{"compound": "beta-Si3N4", "space_group": "P63/m", "system": "C on Si's site next to O on N's site, charge -1, on the N site with 3 Si at 1.73 to 1.74 Å", "method": "r2SCAN meta-GGA", "remark": "such values missed their lab check", "initial-state N 1s core-level shift (CLS, binding-energy scale) from the perfect lattice for one atom in the shell 4.0 Å from the defect center, ranked 3rd of the shell's 3 site classes by decreasing value [eV]": -0.96, "initial-state ΔEB(N 1s) w.r.t. perfect crystal (one atom at r = 4.0 Å from defect center, 2nd highest value of 3 site types at this r) [eV]": -0.84, "initial-state ΔEB(N 1s), defective minus perfect crystal, for a single atom 4.0 Å from the defect centre (highest signed value of 3 site types there) [eV]": -0.45, "initial-state N 1s core-level shift ΔEB with respect to the perfect crystal for the atom at 4.8 Å from the defect centre [eV]": -0.91}
{"compound": "wurtzite GaN", "space_group": "P63mc", "system": "vacancy of Ga next to interstitial H, charge -2", "method": "r2SCAN meta-GGA", "remark": "such values missed their lab check", "initial-state N 1s core-level shift ΔEB with respect to the perfect crystal for the atom at 1.5 Å from the defect centre [eV]": -0.50, "initial-state contribution to the N 1s XPS binding-energy shift from the pristine crystal, averaged over 3 atoms 2.3 Å from the defect centre [eV]": -2.11, "initial-state N 1s core-level shift ΔEB with respect to the perfect crystal for the atom at 3.1 Å from the defect centre [eV]": -0.75}